First-principles data

## thermally driven ALD of molybdenum on molybdenum (110) with Mo(C5H7O2)3, NH3 and H2 dosed in that order, doses: 10 Pa for 2 s then 100 Pa for 10 s then 100 Pa for 10 s, with 5 s purges, acac: acetylacetonate
a mean-field microkinetic model on optB88-vdW//rev-vdW-DF2 (worse than guessing on published processes) results
remark: this model missed its lab check; the precursor already loosens a ligand as it lands; the model has no sink for the precursor's carbon, so any that stays limits growth; no growth of Mo, with solid C favoured; that may be false, as this functional puts deposition too far uphill
net Mo growth per cycle (100 °C): 0.00 atoms/nm²
net Mo growth per cycle (300 °C): 0.00 atoms/nm²